DFT results

formula; case; functional; remark; result
gallium zinc oxide (amorphous, 2 Ga per 1 Zn); O atom (neighbours Ga at 1.81 Å (which has 4 O), Ga at 1.87 Å (4 O), Ga at 1.92 Å (5 O)), defect-free, quenched sample 7, 1 eV broadening, energy scale calibrated to ZnO's measured peak; r²SCAN with a full core hole; "such values missed their lab check; a learned potential made the glass"; "E_onset (O K-edge, σ = 0.25 Mb) 532.77 eV; center of mass of the O K-edge XAS spectrum between 528 and 548 eV 539.25 eV; energy position of peak 1 of 4 in the O K-edge X-ray absorption near-edge structure 534.9 eV; absorption peak position E_peak at the O K edge (peak 2 of 4) 537.8 eV; O K-edge XANES peak position (peak 3 of 4) 540.8 eV; O K-edge XANES peak energy (peak 4 of 4) 542.9 eV"
amorphous Ga-Zn oxide (Ga:Zn = 1:5); "O atom (neighbours Zn at 1.84 Å (which has 3 O), Zn at 1.89 Å (4 O), Zn at 1.94 Å (4 O); 2.89 Å from the defect) at an O vacancy (charge 0; the missing O was bonded to 1 Ga and 2 Zn; nearest metals Ga at 1.6 Å, Zn at 1.7 Å, Zn at 2.4 Å, Zn at 2.8 Å and Zn at 2.8 Å), 1 eV broadening, energy scale calibrated to ZnO's measured peak"; r²SCAN with a full core hole; "such values missed their lab check; a learned potential made the glass"; "E_onset (O K-edge, σ = 0.25 Mb) 531.23 eV; center of mass of the O K-edge XAS spectrum between 528 and 548 eV 538.54 eV; energy position of peak 1 of 2 in the O K-edge X-ray absorption near-edge structure 533.6 eV; absorption peak position E_peak at the O K edge (peak 2 of 2) 536.6 eV"
amorphous In-Zn oxide (In:Zn = 2:1); O atom (neighbours Zn at 1.90 Å (which has 4 O), In at 2.05 Å (5 O), In at 2.13 Å (5 O), Zn at 2.46 Å (5 O)), defect-free, quenched sample 8, 1 eV broadening, energy scale calibrated to ZnO's measured peak; r²SCAN with half a core hole; "such values missed their lab check; a learned potential made the glass"; "E_onset (O K-edge, σ = 0.25 Mb) 531.31 eV; center of mass of the O K-edge XAS spectrum between 528 and 548 eV 538.57 eV; energy position of peak 1 of 2 in the O K-edge X-ray absorption near-edge structure 534.5 eV; absorption peak position E_peak at the O K edge (peak 2 of 2) 536.1 eV"
amorphous Ga-Zn oxide (Ga:Zn = 1:2); O atom (neighbours Ga at 1.92 Å (which has 4 O), Zn at 1.99 Å (4 O), Zn at 2.00 Å (4 O), Zn at 2.01 Å (4 O)), defect-free, quenched sample 7, 1 eV broadening, energy scale calibrated to ZnO's measured peak; r²SCAN with a full core hole; "such values missed their lab check; a learned potential made the glass"; "E_onset (O K-edge, σ = 0.25 Mb) 532.50 eV; center of mass of the O K-edge XAS spectrum between 528 and 548 eV 538.85 eV; energy position of peak 1 of 3 in the O K-edge X-ray absorption near-edge structure 534.5 eV; absorption peak position E_peak at the O K edge (peak 2 of 3) 537.2 eV; O K-edge XANES peak position (peak 3 of 3) 540.7 eV"
indium zinc oxide (amorphous, 1 In per 3 Zn); O atom (neighbours Zn at 1.96 Å (which has 4 O), Zn at 2.00 Å (5 O), In at 2.10 Å (5 O), In at 2.47 Å (6 O)), defect-free, quenched sample 7, 1 eV broadening, energy scale calibrated to ZnO's measured peak; r²SCAN with half a core hole; "such values missed their lab check; a learned potential made the glass"; "E_onset (O K-edge, σ = 0.25 Mb) 531.66 eV; center of mass of the O K-edge XAS spectrum between 528 and 548 eV 538.35 eV; energy position of peak 1 of 3 in the O K-edge X-ray absorption near-edge structure 533.9 eV; absorption peak position E_peak at the O K edge (peak 2 of 3) 536.9 eV; O K-edge XANES peak position (peak 3 of 3) 543.4 eV"
amorphous InGaZnO_x (In/Ga/Zn molar ratio 1/1/2); random O atom, defect-free; r²SCAN with a full core hole; "such values missed their lab check; a learned potential made the glass"; "arithmetic mean of the oxygen K-edge onsets of 64 sites (defined at 0.25 Mb, 1 eV spectral broadening, energy axis calibrated with the measured ZnO peak) 532.07 eV; min E_onset of the O K edge (64 sites, σ_abs = 0.25 Mb, broadening 1 eV, aligned to exp. ZnO peak) 530.75 eV; 64-site maximum of the O K-shell photoabsorption threshold Eth (0.25 Mb crossing, 1 eV smearing, calibrated to the experimental ZnO peak position) 533.10 eV; 1σ(E_onset) for O K-edge absorption over 64 sites 0.48 eV; photon energy at which the O K-edge cross-section first reaches 0.25 Mb, averaged over the 5 sites bonded to 2 Ga and 1 Zn (1 eV broadening, calibrated to the measured ZnO peak) 532.61 eV"
low-density amorphous InGaZnO₄ (5.53 g/cm³); "O atom (neighbours Ga at 1.90 Å (which has 4 O), Ga at 1.95 Å (4 O), Zn at 2.09 Å (4 O), In at 2.31 Å (4 O); 2.86 Å from the defect) at an O vacancy (charge +2; the missing O was bonded to 1 In and 2 Ga; nearest metals In at 2.1 Å, Ga at 2.6 Å, Ga at 2.6 Å, In at 3.3 Å and Zn at 3.4 Å), 1 eV broadening, energy scale calibrated to ZnO's measured peak"; r²SCAN with half a core hole; "such values missed their lab check; a learned potential made the glass"; "E_onset (O K-edge, σ = 0.25 Mb) 532.66 eV; center of mass of the O K-edge XAS spectrum between 528 and 548 eV 538.89 eV; energy position of peak 1 of 3 in the O K-edge X-ray absorption near-edge structure 534.6 eV; absorption peak position E_peak at the O K edge (peak 2 of 3) 536.8 eV; O K-edge XANES peak position (peak 3 of 3) 542.8 eV"
indium gallium oxide (amorphous, 1 In per 5 Ga); O atom (neighbours Ga at 1.89 Å (which has 4 O), Ga at 1.89 Å (4 O), Ga at 1.91 Å (5 O)), defect-free, quenched sample 1, 1 eV broadening, energy scale calibrated to ZnO's measured peak; r²SCAN with a full core hole; "such values missed their lab check; a learned potential made the glass"; "E_onset (O K-edge, σ = 0.25 Mb) 533.02 eV; center of mass of the O K-edge XAS spectrum between 528 and 548 eV 538.90 eV; energy position of peak 1 of 4 in the O K-edge X-ray absorption near-edge structure 534.5 eV; absorption peak position E_peak at the O K edge (peak 2 of 4) 536.7 eV; O K-edge XANES peak position (peak 3 of 4) 538.8 eV; O K-edge XANES peak energy (peak 4 of 4) 544.9 eV"
indium zinc oxide (amorphous, 1 In per 5 Zn); "O atom (neighbours Zn at 1.92 Å (which has 4 O), Zn at 1.95 Å (3 O), Zn at 2.04 Å (4 O), Zn at 2.08 Å (4 O); 3.32 Å from the defect) at an O vacancy (charge 0; the missing O was bonded to 1 In and 3 Zn; nearest metals Zn at 1.7 Å, In at 1.8 Å, Zn at 2.1 Å, Zn at 2.2 Å and Zn at 3.2 Å), 1 eV broadening, energy scale calibrated to ZnO's measured peak"; r²SCAN with half a core hole; "such values missed their lab check; a learned potential made the glass; includes a lasting rearrangement of the glass"; "E_onset (O K-edge, σ = 0.25 Mb) 531.34 eV; center of mass of the O K-edge XAS spectrum between 528 and 548 eV 538.70 eV; energy position of peak 1 of 2 in the O K-edge X-ray absorption near-edge structure 536.4 eV; absorption peak position E_peak at the O K edge (peak 2 of 2) 542.6 eV"
indium zinc oxide (amorphous, 5 In per 1 Zn); "O atom (neighbours Zn at 1.89 Å (which has 4 O), In at 2.07 Å (5 O), In at 2.14 Å (5 O), In at 2.34 Å (4 O); 2.79 Å from the defect) at an O vacancy (charge 0; the missing O was bonded to 3 In; nearest metals In at 1.5 Å, In at 1.9 Å, In at 2.7 Å, In at 2.8 Å and Zn at 2.9 Å), 1 eV broadening, energy scale calibrated to ZnO's measured peak"; r²SCAN with half a core hole; "such values missed their lab check; a learned potential made the glass"; "E_onset (O K-edge, σ = 0.25 Mb) 531.18 eV; center of mass of the O K-edge XAS spectrum between 528 and 548 eV 538.70 eV; energy position of peak 1 of 3 in the O K-edge X-ray absorption near-edge structure 534.9 eV; absorption peak position E_peak at the O K edge (peak 2 of 3) 538.0 eV; O K-edge XANES peak position (peak 3 of 3) 541.6 eV"
amorphous In-Ga-Zn oxide (In:Ga:Zn = 3:1:1); O atom (neighbours Ga at 1.82 Å (which has 4 O), Zn at 1.97 Å (4 O), In at 2.11 Å (5 O)), defect-free, quenched sample 7, 1 eV broadening, energy scale calibrated to ZnO's measured peak; r²SCAN with half a core hole; "such values missed their lab check; a learned potential made the glass"; "E_onset (O K-edge, σ = 0.25 Mb) 531.93 eV; center of mass of the O K-edge XAS spectrum between 528 and 548 eV 538.71 eV; energy position of peak 1 of 2 in the O K-edge X-ray absorption near-edge structure 536.1 eV; absorption peak position E_peak at the O K edge (peak 2 of 2) 540.7 eV"
amorphous InGaZnO_x (In/Ga/Zn molar ratio 2/1/1); "O atom (neighbours Ga at 1.89 Å (which has 3 O), Zn at 1.98 Å (4 O), In at 2.09 Å (5 O); 2.6 Å from the defect) at an O vacancy (charge 0; the missing O was bonded to 2 In and 1 Ga; nearest metals Ga at 1.6 Å, In at 1.7 Å, In at 2.2 Å, Zn at 3.8 Å and In at 3.9 Å), 1 eV broadening, energy scale calibrated to ZnO's measured peak"; LAK with a full core hole on r²SCAN geometries; "such values missed their lab check; a learned potential made the glass"; "E_onset (O K-edge, σ = 0.25 Mb) 530.92 eV; center of mass of the O K-edge XAS spectrum between 528 and 548 eV 538.36 eV; energy position of peak 1 of 4 in the O K-edge X-ray absorption near-edge structure 533.2 eV; absorption peak position E_peak at the O K edge (peak 2 of 4) 535.6 eV; O K-edge XANES peak position (peak 3 of 4) 537.7 eV; O K-edge XANES peak energy (peak 4 of 4) 541.5 eV"